Calculated properties

We ran DFT-r2SCAN on Pb4AlSb3O13 (space group R3m) and found that its formation enthalpy is -1.72 eV atom⁻¹. When Nd6Pd13Zn4 (space group Im-3m, #229) is calculated with DFT-r2SCAN, the formation enthalpy is -0.83 eV atom⁻¹. When ThGe (space group Fm-3m, #225) is calculated with DFT-r2SCAN, the formation enthalpy is -0.91 eV atom⁻¹. We ran DFT-r2SCAN on LaGd2Mg3CdIn2 (space group Amm2, #38) and found that its formation enthalpy is -0.45 eV atom⁻¹.